compound & symmetry & functional & electron effective mass m* [m₀] \\
\hline
Ca3PbSe4 & P4/mmm & TASK & 0.20 \\